Computed values

## Mo2Se3Te (Imm2), Bi substituting for Mo (site 2 of 3), 25% Bi
r²SCAN+rVV10 results
lattice constant a: 3.486 Å
lattice constant b: 26.35 Å
lattice constant c: 6.308 Å
mean distance from the doped site to its 6 nearest neighbours: 2.833 Å
change in volume per atom: 9.429 %

## Ni6Cu5Al (001) surface (Immm, orthorhombic), 10.7 Å thin film
r²SCAN results
surface energy: 2.18 J/m²

## Pd9CuBi2 (P4/mmm, tetragonal), Pb incorporated on the Bi sublattice, 1 of 4 replaced
vdW-DF3-opt2 results
remark: doubtful: it includes the strain energy of another functional's geometry
substitution energy: 0.03 eV

## SnPt3S3Se5 (Pm, monoclinic), neutral vacancy on the Pt sublattice (next to 1 S and 5 Se), supercell of 24 atoms
HSE06+D3(BJ) results
computed gap between filled and empty levels: 0.096 eV